HfSc2As2 (space group P4/mbm, No. 127) was studied in DFT (r2SCAN), where its D(EF) with spin-orbit interaction equals 0.45 per eV per atom.
La4SbS3 (space group Pmmm, No. 47) was studied in r²SCAN+rVV10, where its D(EF) with spin-orbit interaction equals 0.52 per eV per atom.
UFe2Tl2Se4 (space group C2/m, No. 12) was studied in DFT (r2SCAN), where its D(EF) with spin-orbit interaction equals 0.25 per eV per atom.
Sr2Zn4GaSn3 (space group P-4m2) was studied in DFT (r2SCAN), where its D(EF) with spin-orbit interaction equals 0.24 per eV per atom.
YBa3Sb2O9 (space group P-3m1, No. 164) was studied in DFT (r2SCAN), where its D(EF) with spin-orbit interaction equals 0.09 per eV per atom.
Ir2PuCeP2 (space group P-3m1, No. 164) was studied in DFT (r2SCAN), where its D(EF) with spin-orbit interaction equals 0.38 per eV per atom.
Within DFT (r2SCAN), Co8CrHf3 (space group R3m, No. 160) is found to have a D(EF) with spin-orbit interaction of 0.96 per eV per atom and an E_coh with spin-orbit coupling of 5.09 eV per atom.
Within r²SCAN+rVV10, Re2BrCl8 (space group C2/m, No. 12) is found to have a D(EF) with spin-orbit interaction of 0.44 per eV per atom.